Simulation summary

C10H11CdNO8 (P-1); r2SCAN + SOC; magnitude of the valence-band spin splitting: 0.00 meV; valence-band spin-splitting coefficient α: 0.00 eV Å; conduction-band spin splitting Δ_c: 0.00 meV; spin-splitting strength α in the conduction band: 0.00 eV Å
Rb2Bi2Ga2O7 (P-3m1); r2SCAN + SOC; magnitude of the valence-band spin splitting: 0.00 meV; valence-band spin-splitting coefficient α: 0.00 eV Å; conduction-band spin splitting Δ_c: 0.00 meV; spin-splitting strength α in the conduction band: 0.00 eV Å
C12H14N2O8S2 (P21/c); r2SCAN + SOC; magnitude of the valence-band spin splitting: 0.00 meV; valence-band spin-splitting coefficient α: 0.00 eV Å; conduction-band spin splitting Δ_c: 0.00 meV; spin-splitting strength α in the conduction band: 0.00 eV Å
LaCeTaN4 (Cmcm); r2SCAN + SOC; magnitude of the valence-band spin splitting: 0.00 meV; valence-band spin-splitting coefficient α: 0.00 eV Å; conduction-band spin splitting Δ_c: 0.00 meV; spin-splitting strength α in the conduction band: 0.00 eV Å